Calculated properties

compound & system & method & result \\
\hline
Si (silicon) & (Si$_{i}$–Sb$_{Si}$) defect complex, charge 0, spin 1/2, about Cs symmetry, nucleus: Si with 4 Si at 2.35 to 2.41 Å, 3.21 Å from the atom with the most spin, mean of 2 alike & HSE06 & integrated spin magnetization in the atom's Voronoi volume 0.026 electrons; s-orbital spin population in the atom's PAW sphere 0.008 electrons; integrated p spin density inside the atomic PAW sphere 0.005 electrons; atomic d spin population ρ$_{d}$ (PAW sphere) 0.001 electrons \\
m-hafnium dioxide & (H$_{i}$–V$_{O}$) defect complex, charge -2, spin 1/2, on the O site with 4 Hf at a mean 2.20 Å, about C1 symmetry, nucleus: Hf with 6 O at 2.09 to 2.27 Å, with the most spin & DD-PBE0 on HSE06 geometries & integrated spin magnetization in the atom's Voronoi volume 0.243 electrons \\